Computed values

| compound | space group | case | functional | surface energy γ [J/m2] |
|---|---|---|---|---|
| tetragonal Zr<sub>2</sub>TcTl | P4/mmm, #123 | (0 0 1) surface plane | r²SCAN | 1.16 |